* PtAg (P-6m2): the bands' velocities (r2SCAN, with PBEsol's spin-orbit correction) plasma energy ħω_p (r2SCAN) 6.50 eV
* quadruple perovskite YCu₃Mn₄O₁₂, temperature: 300, mass of: Y, mass: 200.0: Boltzmann equation in r2SCAN+U, with Y's mass set to 200 (remark: without scattering by electrons or spins; metallic, and in good metals electrons carry most of the heat; the lattice part leaves out scattering by electrons, so may be too high) average lattice thermal conductivity at 300 K (BTE, r2SCAN+U) with the atomic mass of one element changed 6.53 W/m·K, largest principal value of the r2SCAN+U BTE lattice thermal conductivity tensor at 300 K after mass substitution on one element 6.53 W/m·K, smallest principal value of the lattice thermal conductivity tensor at 300 K from the Boltzmann transport equation with r²SCAN+U and a modified mass for one element 6.53 W/m·K, ratio of highest to lowest directional lattice thermal conductivity at 300 K from the Boltzmann transport equation with r2SCAN+U and a modified atomic mass for one element 1.00, isotopically pure κ_lat at 300 K (orientational average, phonon BTE, r²SCAN+U, mass substitution on one element) 6.59 W/m·K, a-axis lattice thermal conductivity at 300 K (BTE, r2SCAN+U, atomic mass of one element modified) 6.53 W/m·K
* Y₂InSn₃ (Cmmm, No. 65): r²SCAN r.m.s. velocity on the Fermi surface 7.77 10⁵ m/s, plasma energy along the a direction 4.65 eV, plasma frequency for light polarized along b 5.64 eV, ωp,c 4.91 eV
* Pr5Os2Ag (I4/mcm): r2SCAN, with independent particles film extinction coefficient at 193 nm 2.01, n_film(193 nm) 1.11, film thickness required to reach an optical density of 3 at 193 nm 56 nm